| formula | space group | method | Δn at 589 nm (for hν < direct Eg) | refractive index n at 589 nm (below the direct band gap) |
|---|---|---|---|---|
| beta-TaON | P21/c | r2SCAN+rVV10 with independent particles and HSE06's gap, at 589 nm | 0.247 | 2.81 |
| Lu2TeO6 | P42/mnm | r2SCAN with independent particles and HSE06's gap, at 589 nm | 0.084 | 1.95 |
| pyrochlore In₂Mn₂O₇ | - | r2SCAN+rVV10 with independent particles and HSE06's gap, at 589 nm | 0.000 | 2.59 |
| CaSnO3 | R-3 | r2SCAN with independent particles and HSE06's gap, at 589 nm | 0.040 | 1.87 |